Within scalar-relativistic PBE0, the cesium–mercury neutral-atom pair in isolation (lowest electronic state found, relative to the separate atoms) (remark: not checked against measurements) is found to have an interaction energy (0.4 Å apart) of 9215.2 eV, an interaction energy (0.45 Å apart) of 6465.2 eV, an interaction energy (0.5 Å apart) of 4694.0 eV, an interaction energy (0.6 Å apart) of 2629.3 eV, an interaction energy (0.7 Å apart) of 1527.9 eV and an interaction energy (0.8 Å apart) of 932.8 eV.